Calculated properties

Mg monomer at an A step, the kind with square microfacets, on Mg(0001) by transition-state theory on r2SCAN+rVV10 (remark: this method missed its lab check on barriers) => rate constant k(25 °C) per path for hops along the step's lower edge 2.4e+08 s⁻¹, rate constant k(100 °C) per path for hops along the step's lower edge 1.7e+09 s⁻¹, rate constant k(250 °C) per path for hops along the step's lower edge 1.5e+10 s⁻¹, rate constant k(400 °C) per path for hops along the step's lower edge 5.1e+10 s⁻¹
Au/Nb(110), single adatom at a close-packed step by transition-state theory on PBEsol (remark: the same calculation in r2SCAN+rVV10 missed its lab check on barriers) => rate constant k(25 °C) per path for hops along the step's lower edge 250000 s⁻¹, rate constant k(100 °C) per path for hops along the step's lower edge 5.7e+06 s⁻¹, rate constant k(250 °C) per path for hops along the step's lower edge 2e+08 s⁻¹, rate constant k(400 °C) per path for hops along the step's lower edge 1.5e+09 s⁻¹
Pd/Ir(100), single adatom at a close-packed step by transition-state theory on PBEsol with r2SCAN+rVV10's prefactor (remark: the same calculation in r2SCAN+rVV10 missed its lab check on barriers) => rate constant k(25 °C) per path for hops along the step's lower edge 74 s⁻¹, rate constant k(100 °C) per path for hops along the step's lower edge 11000 s⁻¹, rate constant k(250 °C) per path for hops along the step's lower edge 3.2e+06 s⁻¹, rate constant k(400 °C) per path for hops along the step's lower edge 7.4e+07 s⁻¹
single Sn adatom at a type-A step edge (square microfacet) of Pd(111) by transition-state theory on RPBE with PBEsol's prefactor (remark: the same calculation in r2SCAN+rVV10 missed its lab check on barriers; the slab's magnetism may be an artefact) => rate constant k(25 °C) per path for hops along the step's lower edge 2.4e+06 s⁻¹, rate constant k(100 °C) per path for hops along the step's lower edge 4e+07 s⁻¹, rate constant k(250 °C) per path for hops along the step's lower edge 9.9e+08 s⁻¹, rate constant k(400 °C) per path for hops along the step's lower edge 5.8e+09 s⁻¹
Nb/Pt(100), single adatom at a close-packed step by transition-state theory on RPBE with r2SCAN+rVV10's prefactor (remark: the same calculation in r2SCAN+rVV10 missed its lab check on barriers; the adatom is metastable, as it's lower once it enters or rearranges the surface) => rate constant k(25 °C) per path for hops along the step's lower edge 0.00027 s⁻¹, rate constant k(100 °C) per path for hops along the step's lower edge 0.50 s⁻¹, rate constant k(250 °C) per path for hops along the step's lower edge 2600 s⁻¹, rate constant k(400 °C) per path for hops along the step's lower edge 310000 s⁻¹